the gas-phase reaction MoH2Cp2 + cyclo[NHSiH2NHSiH2] → MoH(cyclo[NSiH2NHSiH2])Cp2 + H2 (second reactant: a molecular model of a silazane ring of two Si; surface modeled: silicon nitride) was studied in ωB97X-D3(BJ) (remark: a structure keeps a stray imaginary mode), where its activation entropy at 298 K and 1 bar relative to the separated reactants on the singlet surface equals -167.6 J/(mol K) and its ΔZPVE from the separated reactants to the singlet TS equals -7.1 kJ/mol.
the reaction of SiH3Br with H2 to form SiH4 and HBr in the gas phase was studied in ωB97X-D3(BJ), where its activation entropy at 298 K and 1 bar relative to the separated reactants on the singlet surface equals -104.0 J/(mol K) and its ΔZPVE from the separated reactants to the singlet TS equals 10.3 kJ/mol.
Within ωB97X-D3(BJ), the reaction of Ti(OH)Br3 with H2O to form Ti(OH)2Br2 and HBr in the gas phase is found to have an activation entropy at 298 K and 1 bar relative to the separated reactants on the singlet surface of -153.2 J/(mol K) and a ΔZPVE from the separated reactants to the singlet TS of -6.6 kJ/mol.
SiH2ClCH3 + AlH3 → SiH3Cl + AlH2(CH3) (gas-phase ligand exchange) was studied in ωB97X-D3(BJ), where its activation entropy at 298 K and 1 bar relative to the separated reactants on the singlet surface equals -159.5 J/(mol K) and its ΔZPVE from the separated reactants to the singlet TS equals 14.6 kJ/mol.